Simulation summary

Formula, Space group, System, Method, Remark, Result
SrCa2Te3, No. 12, C2/m-ordered, HSE, -, atomic volume 34.2 Å³ per atom
K2Te5, No. 12, -, LDA, doubtful: it includes the strain energy of another functional's geometry, heat of formation -0.49 eV atom⁻¹
Y3PdLi2, No. 123, -, PET-OMat-S (machine-learned potential), -, heat of formation -0.22 eV atom⁻¹
CaGe2S3, No. 139, -, TASK, -, hole effective mass (harmonic mean over directions) 0.096 mₑ
CoAu3Ni3, No. 44, -, r²SCAN, -, electronic DOS in a window of about ±0.2 eV centered on the Fermi energy 0.991 states/eV per atom; spin polarization near the Fermi level -65.90 %; maximum site-projected spin moment 2.044 μ_B
cesium plutonyl chloride, No. 12, -, GGA-PBEsol, -, maximum site-projected spin moment 2.282 μ_B
MnZnCr3AlSe8, No. 160, -, vdW-DF2, doubtful: it includes the strain energy of another functional's geometry, heat of formation -0.60 eV atom⁻¹
CrZrNbN3, No. 107, -, r²SCAN, -, computed electronic band gap 0.00 eV
Zr3Sc3Rh4In6, Amm2, -, MACE-MPA-0 (machine-learned potential), -, bulk modulus K 92 GPa
Cu2Sb2O2SSe, P4mm, -, HSE06+D3(BJ), -, computed electronic band gap 0.91 eV
C8H7ClO2Ru, P-1, -, PBEsol0, -, computed Eg (direct) 4.810 eV
Sr2ScNbO6, No. 127, -, GGA-PBEsol, -, me* 0.45 mₑ
UPt2Sn, No. 194, -, LDA, -, electronic DOS in a window of about ±0.2 eV centered on the Fermi energy 1.570 states/eV per atom; spin polarization near the Fermi level 37.67 %; maximum site-projected spin moment 0.936 μ_B
PbSnSeTe, No. 186, -, GLLB-SC, -, me* 0.33 mₑ
ZnHg2S2Se, Cmc21, -, Stillinger-Weber (force field), -, GH 25.93 GPa; modulus of elasticity (Hill average) 69.12 GPa; Poisson's ratio from the Hill-averaged bulk and shear moduli 0.333; polycrystalline longitudinal sound velocity 3.863 km s⁻¹; polycrystalline transverse sound velocity 1.933 km s⁻¹; Debye temperature (elastic) 222.8 K
PtAgSn6, No. 148, -, HSE, -, atomic volume 25.1 Å³ per atom
YTiZrIr2, No. 119, -, TM, -, computed electronic band gap 0.00 eV
ScMn2Zn4, No. 139, -, GGA-PBEsol, not the ground state, elastic modulus C13 40.89 GPa; elastic modulus C33 141.2 GPa; elastic modulus C44 50.38 GPa; maximum site-projected spin moment 2.683 μ_B; Poisson's ratio from the Hill-averaged bulk and shear moduli 0.229; polycrystalline longitudinal sound velocity 4.924 km s⁻¹
ferroelectric perovskite cadmium titanate, No. 33, -, GGA-PBEsol, -, longest Ti bond length in the first coordination shell 2.073 Å
Ni2CoCuIn2, P3m1, -, MACE-MPA-0 (machine-learned potential), -, bulk modulus K 133 GPa
CuClI, No. 2, "P-1 ordering, 54% unlike pairs", GGA-PBEsol, -, unit-cell parameter a 4.103 Å; b-axis length 6.443 Å; unit cell dimension c 6.609 Å; ρ 4.891 g/cm^3; mean nearest-neighbour (NN) spacing 2.362 Å
YSCl, Pmmn, -, rev-vdW-DF2, -, atomic volume 26.4 Å³ per atom
Cu2HfZr2S8, No. 12, -, OFR2, -, computed electronic band gap 0.00 eV
CsMg2Cd2As3, P4mm, -, WC, -, computed electronic band gap 0.92 eV